Calculated properties

Task: estimate the r2SCAN-D4/SMD//B3LYP-D4 result for the oxidation of the Si–C bond of the SiC or SiCO cluster model Si(OH)F2–CH2SiH3 by CH₃C(O)OOH (aq) (microsolvated by 3 additional H2O, c(etchant) = 1 mol/L, oxidation in multiple steps) (remark: this method missed its lab check).
Answer: Gibbs energy barrier at 25 °C (largest rise from the reactants or any minimum reached first) 73.9 kJ/mol and log10 of the Eyring rate per bond in s⁻¹ (25 °C, 1 mol/L of etchant) -0.2